{"formula": "B20 PtAl", "sg": "P213", "case": "neutral Al vacancy, 32-atom cell", "xc": "WC", "remark": "doubtful", "mean density of states in a window of roughly ±0.4 eV centred on E_F [states/eV per atom]": 0.333}
{"formula": "ZrNi2", "sg": "Fd-3m", "case": "neutral Ni-on-Zr antisite, 24-atom cell", "xc": "LDA", "mean density of states in a window of roughly ±0.4 eV centred on E_F [states/eV per atom]": 0.931}
{"formula": "rhombohedral C1 Mg1 Ni3", "sg": "R-3m, #166", "case": "point defect N_C, 1 in 7", "xc": "PBE", "remark": "doubtful", "mean density of states in a window of roughly ±0.4 eV centred on E_F [states/eV per atom]": 0.681}
{"formula": "orthorhombic C1 N1 Nb1 Ta1", "sg": "Pmm2, #25", "case": "point defect V_N^{0}, 32-atom cell", "xc": "PBEsol", "mean density of states in a window of roughly ±0.4 eV centred on E_F [states/eV per atom]": 0.489}
{"formula": "tetragonal Ag12 Ga1 In2 Sn1", "sg": "I4/mmm, #139", "xc": "PBE", "mean density of states in a window of roughly ±0.4 eV centred on E_F [states/eV per atom]": 0.297}
{"formula": "hexagonal Mo1 S2 Se2 Ta1", "sg": "P-6m2, #187", "case": "point defect Cl_S, 1 in 8", "xc": "rev-vdW-DF2", "mean density of states in a window of roughly ±0.4 eV centred on E_F [states/eV per atom]": 0.298}
{"formula": "hexagonal Co1 Ga1 Hf1", "sg": "P-62m, #189", "xc": "LDA", "mean density of states in a window of roughly ±0.4 eV centred on E_F [states/eV per atom]": 0.667}
{"formula": "rhombohedral N5 Ti4 Zr1", "sg": "R-3m, #166", "xc": "PBEsol", "mean density of states in a window of roughly ±0.4 eV centred on E_F [states/eV per atom]": 0.385}
{"formula": "tetragonal Ba2 Cu2 La1 O8 Ta1", "sg": "P4/mmm, #123", "case": "point defect Ga_Cu, 1 in 4", "xc": "PBEsol", "mean density of states in a window of roughly ±0.4 eV centred on E_F [states/eV per atom]": 0.102}
{"formula": "tetragonal Cu1 P1 Si1 Zr1", "sg": "P4/nmm, #129", "xc": "PBEsol", "mean density of states in a window of roughly ±0.4 eV centred on E_F [states/eV per atom]": 0.189}
{"formula": "tetragonal Ga3 S4 Sb1", "sg": "I4/mmm, #139", "xc": "LAK", "mean density of states in a window of roughly ±0.4 eV centred on E_F [states/eV per atom]": 0.358}
{"formula": "NbW2MoSe8", "sg": "P3m1", "case": "N substituting for Se (site 4 of 8), 1 in 24", "xc": "PBE+D3(BJ)", "mean density of states in a window of roughly ±0.4 eV centred on E_F [states/eV per atom]": 0.271}